Simulation summary

Task: estimate the HSE06 ΔSCF on r2SCAN+rVV10 geometries result for a Si atom (in Cl5Si2; bonded to 3 Cl and Si) of reacted Si2Cl6 (split into Cl5Si2 (on O) and Cl (on Ga)) on amorphous InGaZnO4 with 6.9 OH groups/nm² (adsorbed at a surface density of 0.86 × 10¹⁴ per cm²) (remark: not checked against measurements; one small patch, and a learned potential made the glass; the surface is metastable, as it has a lower form; other products may be lower).
Answer: core-level Si 2p3/2 binding-energy shift (relative to Si bonded to 3 Cl and Si in gaseous Si2Cl6) -1.31 eV

Task: estimate the HISS result for Pt(Si) in low quartz (silicon(IV) oxide) (total spin moment of 1 μB in the +1 charge state and 2 μB in the 0 charge state) (remark: the spin is unsure; a lower electronic state was found; from an extrapolated curve; such barriers missed their lab check, and real ones can be far lower).
Answer: classical capture barrier from the configuration-coordinate curves (hole capture at charge 0) 0.11 eV